Calculated properties

Compound	Space group	System	Method	Result
UCo4Sn	F-43m, cubic	-	DFT (LDA)	reflectance at 589 nm 62.59 %; refractive index at 589 nm 3.685; extinction coefficient at 589 nm 4.178; refractive index at 193 nm 1.343; extinction coefficient at 193 nm 2.336
Sc3TiNiPt	Pmma	2 + 2 superlattice	AM05	density of states within about 0.4 eV of the Fermi level 0.970 states/eV per atom
ordered Nb2Se1.5S1.5	P-1, triclinic	2/2 SL	DFT-PBEsol	formation energy -1.07 eV/atom
SrPb2	P-3m1, trigonal	-	DFT-r2SCAN	shear modulus (Hill average) 15.74 GPa; Young's modulus (Hill average) 40.83 GPa; elastic constant C11 64.50 GPa; elastic constant C12 23.61 GPa; elastic constant C13 23.91 GPa; elastic constant C33 39.07 GPa